Simulation summary

Compound, System, Theory, Remark, Quadrupole coupling C_Q of ¹¹⁵In [MHz]
amorphous InGaZnO4 of low density (4.75 g/cm³), "In atom (bonded to 5 O; 3.44 Å from the defect) at interstitial H (charge +1; as a hydroxyl; nearest metals Zn at 2.5 Å, In at 2.6 Å, Ga at 2.6 Å, Zn at 2.6 Å and Zn at 2.8 Å)", HSE06 on r²SCAN geometries, "such values missed their lab check, which had only other elements; a learned potential made the glass; includes a lasting rearrangement of the glass", 390